Computed values

## Ca3Pd13Sb2 in P4/mmm, H interstitial
r2SCAN meta-GGA results
binding energy E_b of one inserted H atom: 0.59 eV
change in cell volume induced by one extra hydrogen atom: 2.0 Å³
change in total magnetization of the cell upon insertion of one H atom: 0.00 μB

## Pd8Ra3 in C2/m, H interstitial
BEEF-vdW results
binding energy E_b of one inserted H atom: 0.13 eV
change in cell volume induced by one extra hydrogen atom: 6.3 Å³
change in total magnetization of the cell upon insertion of one H atom: 0.00 μB

## HfNi2Si2 in I4/mmm, H interstitial
DFT (PBEsol) results
binding energy E_b of one inserted H atom: -0.53 eV
change in cell volume induced by one extra hydrogen atom: 2.4 Å³
change in total magnetization of the cell upon insertion of one H atom: 0.00 μB

## BaPd5 in P6/mmm, H interstitial
r2SCAN meta-GGA results
binding energy E_b of one inserted H atom: 0.30 eV
change in cell volume induced by one extra hydrogen atom: 4.2 Å³
change in total magnetization of the cell upon insertion of one H atom: 0.00 μB

## Ba2Pt in Pnma, H interstitial
r2SCAN meta-GGA results
binding energy E_b of one inserted H atom: 0.41 eV
change in cell volume induced by one extra hydrogen atom: -9.2 Å³
change in total magnetization of the cell upon insertion of one H atom: 0.00 μB

## Dy6Ga7Ni16 in Fm-3m, H interstitial
r2SCAN meta-GGA results
remark: 4f moments left out
binding energy E_b of one inserted H atom: 1.18 eV
change in cell volume induced by one extra hydrogen atom: -3.2 Å³
change in total magnetization of the cell upon insertion of one H atom: -1.06 μB

## Be2OsPt in Fm-3m, H interstitial
r2SCAN meta-GGA results
binding energy E_b of one inserted H atom: -0.43 eV
change in cell volume induced by one extra hydrogen atom: 2.9 Å³
change in total magnetization of the cell upon insertion of one H atom: 0.00 μB

## Pd3Tl in I4/mmm, H interstitial
DFT (PBE) results
binding energy E_b of one inserted H atom: 0.50 eV
change in cell volume induced by one extra hydrogen atom: 2.1 Å³
change in total magnetization of the cell upon insertion of one H atom: 0.00 μB